wurtzite beryllium oxide, Ge_Be, charge +2 by HSE06 hybrid DFT => interatomic separation r(Ge-O) for the 3 O atoms closest to Ge 1.75 Å, k_stretch(Ge–O) for the 3 nearest O atoms 25.2 eV/Å², distance between Ge and its 4th closest O neighbour 1.76 Å, Ge–O stretching force constant for the 4th nearest O atom 22.6 eV/Å²
alpha-alumina, Ge_Al, charge -1 by DFT (PBEsol) => interatomic separation r(Ge-O) for the 3 O atoms closest to Ge 2.07 Å, k_stretch(Ge–O) for the 3 nearest O atoms 4.7 eV/Å², 4th to 6th shortest Ge–O interatomic distance 2.29 Å, Ge–O stretching force constant for the 4th to 6th nearest O atoms 1.2 eV/Å²